CoFe$_7$Pt$_8$ (Cmmm) / SevenNet-0 (machine-learned potential) / shear modulus (Hill average): 59.47 GPa / Young's modulus (Hill average): 161.5 GPa / Poisson's ratio (Hill average): 0.358 / longitudinal speed of sound in a polycrystal: 4.224 km/s / transverse speed of sound in a polycrystal: 1.987 km/s / elastic Debye temperature: 277.2 K
rock salt lanthanum phosphide / DFT (LDA) / shear modulus (Hill average): 49.46 GPa / Young's modulus (Hill average): 123.8 GPa / elastic constant C11: 193.8 GPa / elastic constant C12: 27.80 GPa / elastic constant C44: 34.49 GPa / Poisson's ratio (Hill average): 0.252
MgCo2O4 (Fd-3m), started as I41/amd / DFT (PBE) / shear modulus (Hill average): 72.70 GPa / Young's modulus (Hill average): 193.7 GPa / energy relative to the Pmmn structure: -70.02 meV/atom / Poisson's ratio (Hill average): 0.332 / longitudinal speed of sound in a polycrystal: 7.583 km/s
CN$_2$Nb$_2$Ta (P3m1) / MACE-MPA-0 (machine-learned potential) / shear modulus (Hill average): 127.5 GPa / Young's modulus (Hill average): 339.8 GPa / elastic constant C11: 550.5 GPa / elastic constant C12: 246.2 GPa / elastic constant C13: 201.6 GPa / elastic constant C33: 653.6 GPa
AlGa$_2$In$_3$N$_6$ (Cm) / GFN1-xTB (tight binding) / shear modulus (Hill average): 37.08 GPa / Young's modulus (Hill average): 97.35 GPa
CoFePd$_2$ (Fm-3m) / EAM (force field) / shear modulus (Hill average): 28.43 GPa / Young's modulus (Hill average): 80.73 GPa / elastic constant C11: 169.0 GPa / elastic constant C12: 167.0 GPa / elastic constant C44: 89.89 GPa / Poisson's ratio (Hill average): 0.420
GeSi$_3$Ta$_2$W$_2$ (Pmm2) / PET-OMAD-S (machine-learned potential) / shear modulus (Hill average): 64.31 GPa / Young's modulus (Hill average): 173.5 GPa
Al$_2$AsBi (P3m1) / PET-OMat-S (machine-learned potential) / shear modulus (Hill average): 24.18 GPa / Young's modulus (Hill average): 62.06 GPa / elastic constant C11: 81.19 GPa / elastic constant C12: 32.08 GPa / elastic constant C13: 27.36 GPa / elastic constant C33: 93.91 GPa